DFT results

Zr6Mn2Pt (space group Immm) by r2SCAN => nearest neighbours (Mn–Mn) 2.53 Å, nearest neighbours (Zr–Mn) 2.59 Å, nearest neighbours (Zr–Pt) 2.82 Å
Hf2PSe2 (space group No. 166) by r2SCAN+rVV10 => nearest neighbours (Hf–P) 2.61 Å, nearest neighbours (Hf–Se) 2.66 Å
IrLa2Pd (space group No. 38) by r2SCAN => nearest neighbours (La–Ir) 2.96 Å, nearest neighbours (Ir–Pd) 2.97 Å
Au4GaSr (space group No. 63) by r2SCAN => nearest neighbours (Au–Ga) 2.55 Å, nearest neighbours (Au–Au) 2.76 Å, nearest neighbours (Sr–Au) 3.10 Å